Computed values

non-crystalline Al₂₅Lu₁₄.₇Si₄.₉O₂₇.₇N₂₇.₇ was studied in r2SCAN+rVV10 (remark: a learned potential made the glass), where its density equals 5.69 g/cm³.